Calculated properties

Formula & Method & Remark & Energy required to break the bond at T = 0 K [eV] \\
\hline
ZrF₄(NH₃)(g) dissociating to ZrF₄(g) and NH₃(g) & r2SCAN-D4//ωB97X-D3(BJ) & not checked against measurements & 0.93 \\